First-principles data

* rhombohedral InAlO$_3$ (R3c, no. 161): DFT-PBEsol formation energy from the elements -2.4 eV atom⁻¹
* rhombohedral TaMoS$_4$ (R3m, no. 160): PET-OMat-S (machine-learned potential) (remark: doubtful: it includes the strain energy of another functional's geometry) formation energy from the elements -0.9 eV atom⁻¹